Simulation summary

Task: estimate the DFT-PBEsol result for an NbOI2-type monolayer of NbOBr2 (at +2% strain along the metal-oxygen chain axis with the other axis held, relaxed from a polar start) (remark: not checked against measurements).
Answer: VBM energy with the top-side vacuum level set to zero -5.634 eV and E_CBM − E_vac (top side) -4.674 eV

Q: What does optB86b-vdW give for antiparallel (AP) GaSe-type AlSe on PtSe2, stacked AbC BaaB from bottom to top (stacking sequence read from the bottom up, capital letters denote anions, lattice-matched by strain) (remark: not checked against measurements)?
A: The VBM energy with the top-side vacuum level set to zero is -5.484 eV and the E_CBM − E_vac (top side) is -4.300 eV.

Task: estimate the rev-vdW-DF2 with spin-orbit coupling result for a 5-layer stack of H-MoTe2 in AbA BcB CaC AbA CaC stacking (registry given bottom first, anions in caps) (remark: not checked against measurements).
Answer: valence-band maximum (VBM) at K vs. vacuum above the slab -4.898 eV, fraction of the VBM state localized on layer 1 from the bottom 0.00 %, fraction of the VBM state localized on layer 2 from the bottom 0.00 %, fraction of the VBM state localized on layer 3 from the bottom 2 %, fraction of the VBM state localized on layer 4 from the bottom 96 % and fraction of the VBM state localized on layer 5 from the bottom 2 %

Task: estimate the DFT (LDA) result for a bilayer of WSiGeN4 (N-Si-N-W-N-Ge-N from the bottom) in AbBcBbA BcCaCcB stacking (registry given bottom first, anions in caps) (remark: not checked against measurements).
Answer: VBM energy with the top-side vacuum level set to zero -5.673 eV and E_CBM − E_vac (top side) -4.419 eV